First-principles data

DFT-PBEsol predicts that monoclinic Br3 Ge2 I3 K2 [Cm] has an average distance from the K site to its 12 nearest neighbors of 4.072 Å.